DFT results

crystal & case & functional & remark & average absolute value of C_Q(²H) across 21 sites [MHz] & ²H nuclear quadrupole coupling constant C_Q (absolute value, minimum over 21 sites) [MHz] & maximum magnitude of the ²H quadrupolar coupling constant C_Q over 21 sites [MHz] & SD (1σ) of abs(C_Q) for ²H over 21 sites [MHz] & size of the quadrupole coupling C_Q of ²H (mean over the 5 sites where it's bonded to 1 Ga and 1 Zn) [MHz] & size of the quadrupole coupling C_Q of ²H (mean over the 3 sites where it's bonded to 2 In) [MHz] \\
\hline
a-InGaZnO4 (cooling rate 3 K/ps) & H on metal at an O vacancy holding one H (charge +1) & HSE06 on r²SCAN geometries & such values missed their lab check, which had only other elements; a learned potential made the glass; some sites include a lasting rearrangement of the glass & 0.059 & 0.029 & 0.102 & 0.019 & 0.074 & 0.058 \\